First-principles data

* Hf2VRu in P4/mmm, on the lattice of Hf2TaRu: r2SCAN meta-GGA calculated band gap 0.00 eV
* lonsdaleite (carbon): r2SCANh calculated band gap 4.21 eV; vs measured: C (diamond, Fd-3m): band gap 5.45 eV (undoped)